Within r2SCAN+rVV10//rev-vdW-DF2, the splitting of adsorbed SiBr₄ into adsorbed SiBr₃ and one bromine adatom on Si-terminated Mo₃Si(110) with silicon predeposited at an areal density of 11.8 atoms/nm² (surface cell area 1.35 nm²) (remark: the same calculation in rev-vdW-DF2 missed its lab check on clean surfaces' barriers; the saddle is mainly another motion than the bond's breaking) is found to have a barrier height from the adsorbed reactant to the transition state of 0.47 eV and a transition-state energy relative to the gas-phase reactant of -0.11 eV.